DFT results

Crystal; Case; Functional; Remark; Result
gas-phase reaction CH3C(O)CHCCH2 → CH2CCHCO + CH3; -; PBE0-D3(BJ); not checked against measurements; "reaction enthalpy at 298 K 354.8 kJ mol⁻¹; reaction entropy at 298 K and 1 bar 165 J/(mol K)"
the gas-phase reaction SiCl(CH3)3 + Si(OH)(OSiH3)3 → Si(OH)(CH3)3 + SiCl(OSiH3)3; "second reactant: a molecular model of a lone silanol; surface modeled: silica"; ωB97M-V//ωB97X-D3(BJ); not checked against measurements; "enthalpy of reaction at 298 K 23.2 kJ mol⁻¹; Gibbs free energy of the products relative to the reactants at 100 °C and 1 bar 18.4 kJ mol⁻¹; Gibbs free energy of the products relative to the reactants at 200 °C and 1 bar 17.3 kJ mol⁻¹; Gibbs free energy of the products relative to the reactants at 300 °C and 1 bar 16.3 kJ mol⁻¹; Gibbs free energy of the products relative to the reactants at 400 °C and 1 bar 15.4 kJ mol⁻¹"
ligand-exchange pathway from MoOCl3 + Al(CH3)3 to MoO(CH3)Cl2 + Al(CH3)2Cl in the gas phase; -; CCSD(T)//ωB97X-D3(BJ); not checked against measurements; enthalpy of reaction at 298 K -83.6 kJ mol⁻¹
the gas-phase reaction AlCl2(NEtMe) → AlHCl2 + MeN=CHMe; -; r2SCAN-D4//PBE0-D3(BJ); not checked against measurements; reaction enthalpy at 298 K 165.1 kJ mol⁻¹
the gas-phase reaction Al(CH2CHCH2)I2 → AlI2 + CH2CHCH2; -; CCSD(T)//PBE0-D3(BJ); "not checked against measurements; the program warned about an electronic state"; reaction enthalpy at 298 K 267.4 kJ mol⁻¹
gas-phase ligand exchange IrCp(CO)2 + AlCl3 → IrCl(CO)2 + AlCpCl2; -; PBE0-D3(BJ)//ωB97X-D3(BJ); not checked against measurements; enthalpy of reaction at 298 K 141.5 kJ mol⁻¹
gas-phase reaction AlH(CH3)F → AlF + CH4; -; PBE0-D3(BJ); not checked against measurements; "reaction enthalpy at 298 K 54.9 kJ mol⁻¹; reaction entropy at 298 K and 1 bar 103 J/(mol K)"
gas-phase reaction AlEt3 + H2O → AlEt2(OH) + C2H6; -; ωB97M-V//PBE0-D3(BJ); not checked against measurements; "reaction enthalpy at 298 K -151.6 kJ mol⁻¹; reaction Gibbs free energy at 298 K and 1 bar -153 kJ mol⁻¹; reaction Gibbs free energy at 500 K and 1 bar -155 kJ mol⁻¹; reaction Gibbs free energy at 700 K and 1 bar -157 kJ mol⁻¹"
gas-phase abstraction reaction of H atoms with RuCl4 to give RuCl3 and HCl; -; r2SCAN-D4//ωB97X-D3(BJ); "the same calculation in ωB97M-V missed its lab check on transition metals' reaction enthalpies; a ground state's spin is unsure"; enthalpy of reaction at 298 K -174.7 kJ mol⁻¹
gas-phase reaction CH3NHCH2CH2N(CH3)CH3 → CH3N(CH3)CHCH2 + CH3NH2; -; ωB97M(2)//PBE0-D3(BJ); not checked against measurements; reaction enthalpy at 298 K 44.3 kJ mol⁻¹
gas-phase silylation SiH(N(CH3)2)3 + SiH4 → CH3N(CH3)Si(N(CH3)2)(SiH3)N(CH3)CH3 + H2; -; PBE0-D3(BJ)//ωB97X-D3(BJ); not checked against measurements; enthalpy of reaction at 298 K 11.0 kJ mol⁻¹
gas-phase reaction AlMe2(NHiPr) → AlMe2(NH2) + propene; -; PBE0-D3(BJ); not checked against measurements; "reaction enthalpy at 298 K 73.0 kJ mol⁻¹; reaction entropy at 298 K and 1 bar 169 J/(mol K)"
gas-phase reaction SiCl3OCH(CH3)2 → SiCl3OC(CH3)2 + H; -; r2SCAN-D4//PBE0-D3(BJ); not checked against measurements; reaction enthalpy at 298 K 375.5 kJ mol⁻¹
ligand-exchange pathway from RhCl3 + Al(C2H5)3 to Rh(C2H5)Cl2 + Al(C2H5)2Cl in the gas phase; -; PBE0-D3(BJ)//ωB97X-D3(BJ); "not checked against measurements; a ground state's spin is unsure"; enthalpy of reaction at 298 K -200.8 kJ mol⁻¹
gas-phase reaction cyclo[C(CH(CH3)2)CH2CH2C(CH3)CHCH] → cyclo[C(CH(CH3)2)CHCH2C(CH3)CHCH] + H; -; ωB97M(2)//PBE0-D3(BJ); not checked against measurements; reaction enthalpy at 298 K 319.8 kJ mol⁻¹
the gas-phase reaction SiMeCl3 + HF → SiMeFCl2 + HCl; -; PBE0-D3(BJ); -; "reaction enthalpy at 298 K -41.6 kJ mol⁻¹; reaction entropy at 298 K and 1 bar 11 J/(mol K)"